DFT results

hydroxylated α-Al<sub>2</sub>O<sub>3</sub>(0001) (15.3 bridging OH/nm²), ordered monolayer of the silanetriol C6H8O3Si (O-H* + R-Si(OH)3 → O-Si(OH)2R* + H2O, R = phenyl), 3.41 molecules per nm², 2 per cell by BEEF-vdW on rev-vdW-DF2 geometries (remark: not checked against measurements; the silanes aren't cross-linked) → grafting energy per molecule from the vapour onto the ungrafted surface (favourable when negative) 0.09 eV